DFT results

optB88-vdW on rev-vdW-DF2 geometries gives an ordered monolayer of the thiol C18H38S (R-SH → RS* + H*, R = octadecyl, H* on a surface anion) on adsorbate-free RuO$_2$(110) (3.4 molecules per nm², 2 per cell) (remark: this kind of calculation missed its lab check; r2SCAN+rVV10's magnetism here may be an artefact; such changes were mostly too negative; noisy by about 0.05 eV; without spin, though the layer may be magnetic) a change in work function on coating of -0.93 eV. DFT (PBEsol) predicts that Al-site W at the commensurate RuAl(110)/TiN(111) heterointerface, N-terminated on the TiN side (one solute atom per 1.64 nm², matched at 13:21 surface cells, rotated by 11.3°, TiN strained by 1.7% and -1.2%) (remark: the same calculation in r2SCAN missed its lab check; an idealized interface, with no sites tried inside the TiN) has a Rice-Wang change in the work of separation per solute atom (negative if embrittling) (solute on the RuAl fracture surface) of -0.10 eV. HISS + transition-state theory with r2SCAN prefactors gives H at an interstitial site in amorphous In-Nb oxide (In:Nb = 5:1 at. ratio) (mean over sites) (remark: a learned potential made the glass; not checked against measurements; only 4 of 12 sites gave a value; in r2SCAN it would probably ionise first at some sites) a log10 of the lowest-barrier hop's rate per second (charge -1, from H on metal to a hydroxyl, at 100 °C) of -0.4, a log10 of the lowest-barrier hop's rate per second (charge -1, from H on metal to a hydroxyl, at 250 °C) of 3.5 and a log10 of the lowest-barrier hop's rate per second (charge -1, from H on metal to a hydroxyl, at 400 °C) of 5.7. PBE0-D3(BJ) on r2SCAN+rVV10 geometries predicts that one He atom in non-crystalline In$_2$O$_3$ (remark: not checked against measurements; a learned potential made the glass; in some cells a lower path may be missing) has a barrier to permeation (highest point of the easiest path through the glass, relative to the free gas, median over 5 cells) of 1.79 eV and a barrier to diffusion (highest point of the easiest path through the glass, relative to the lowest site, median over 5 cells) of 1.50 eV.